Simulation summary

Calculations on the oxidation of the Si–Si bond in the silicon cluster model SiH(SiH3)2-SiH3 by HO2⁻ in aqueous solution (additional explicit waters: none, etchant: 1 mol/L, oxidation mechanism: stepwise) with ωB97M-V/SMD//B3LYP-D4 (remark: this method missed its lab check; no saddle was found, so a constrained structure stands in for it; in ωB97M-V/SMD it lies below a neighboring minimum, so is no barrier from that side; with so few waters the separated reactants lie too high, so the etchant seems too reactive) yield a G(TS1) − G(separated reactants) for Si–O formation at 25 °C of 19.0 kJ/mol.
Calculations on the aqueous oxidation of the Si-Si bond of SiH2-SiH2 in the ring SiH2(SiH2)5 (a cluster model of amorphous silicon) by H2O2 (extra explicit H2O: 3, etchant: 1 mol/L, reaction type: multistep oxidation) with PBE0-D3(BJ)/SMD//B3LYP-D4 (remark: this method missed its lab check; in ωB97M-V/SMD it lies below a neighboring minimum, so is no barrier from that side) yield a G_rel of the 1st TS (Si–O formation with 2-fold H transfer, 25 °C, separated reactants as reference) of 97.2 kJ/mol.
With ωB97M-V/C-PCM//B3LYP-D4, we obtain for the wet-etch step in which OH⁻ breaks the Ge-Ge bond of Ge(OH)-Ge at a corner of a ten-atom germanium cluster terminated by H (cluster model of the (111) Ge face), in aqueous solution (3 extra explicit H2O, [etchant] = 1 M, direct route, no adduct) (remark: this method missed its lab check; the vibrations don't confirm a saddle) a G_rel of the first TS (Ge-O forming, Ge-Ge breaking) at 25 °C, referenced to the free reactants of 50.2 kJ/mol.
With ωB97M-V/SMD//B3LYP-D4, we obtain for the aqueous cleavage of the Si-Sb bond of SiF3-SbH2 (a cluster model of antimony-doped silicon) by F⁻ (associative attack at 1 molar etchant, with 3 more water molecules included explicitly) (remark: this method missed its lab check; no saddle was found, so a constrained structure stands in for it) a G(TS1) − G(separated reactants) for Si–F formation at 25 °C of 34.2 kJ/mol.